Simulation summary

unsupported (100) nanosheet comprising 3 cationic layers of m-ZrO2 (P21/c), clean slab
functional: HSE06 on r2SCAN+rVV10 geometries
remark: not checked against measurements; the k-mesh can miss a band edge
electron affinity (from the bulk band edge, face with the higher vacuum level): 3.47 eV
electron affinity (from the bulk band edge, face with the lower vacuum level): 2.23 eV

t-HfO2 (112) slab in vacuum (P42/nmc, 8 cation layers), clean surfaces, biaxial strain ε = -3%, indices of the 3.6 × 3.6 × 5.2 Å bulk cell
functional: one-shot HSE06 on r2SCAN+rVV10 orbitals and geometries
remark: not checked against measurements; it may have no barrier to the lower form; only metastable; the k-mesh can miss a band edge
electron affinity (from the bulk band edge, mean of both faces): 1.64 eV

t-Hf0.5Zr0.5O2 (001) slab in vacuum (P42/nmc, 6 cation layers), indexing cell 3.6 × 3.6 × 5.2 Å, alternate-plane Hf/Zr order, substitution per face: 2 NH for O per 26 Å²
functional: r2SCAN+rVV10
remark: not checked against measurements; it may have no barrier to the lower form; sensitive to the arrangement of H; only metastable; the k-mesh can miss a band edge
electron affinity (from the bulk band edge, mean of both faces): 1.59 eV

a free-standing (112) film of 3 cation layers cut from anatase (I41/amd) TiO2, bare
functional: one-shot HSE06 on r2SCAN+rVV10 orbitals and geometries
remark: not checked against measurements; one-shot gaps come out too wide in this compound; the k-mesh can miss a band edge
electron affinity (mean of both faces): 4.33 eV
calculated band gap (counting any surface states): 4.63 eV